Simulation summary

| Compound | Case | Method | Remark | log10(k1/s⁻¹), forward step, T = 200 °C | log10(k1/s⁻¹), forward step, T = 300 °C | log10(k1/s⁻¹), forward step, T = 400 °C | log10 of the reverse reaction rate per site in s⁻¹ at unit coverages and 300 °C |
|---|---|---|---|---|---|---|---|
| the reaction Ru(dmbd)(CO)* → Ru(dmbd)* + CO* on Ru(10-11) | dmbd: 2,3-dimethylbutadiene | harmonic transition-state theory on optB88-vdW//rev-vdW-DF2 | the same calculation in rev-vdW-DF2 missed its lab check on barriers | 11.3 | 11.7 | 12.0 | 10.8 |